Calculated properties

Task: estimate the PET-OMAD-S (machine-learned potential) result for SnGeO4 (I-4m2) (+1.2% uniaxial strain along [001]).
Answer: volume 12.2 Å³ per atom

Q: What does GGA-PBE give for MnCoNi6 (P4/mmm) (-0.5% uniaxial strain along [001])?
A: The volume is 11.2 Å³ per atom.

Task: estimate the PBE+D3(BJ) result for BiSbSeTe2 (R3m).
Answer: volume 30.5 Å³ per atom

Q: What does PET-OMat-S (machine-learned potential) give for AgFeGa4Se8 (C2)?
A: The volume is 25.3 Å³ per atom.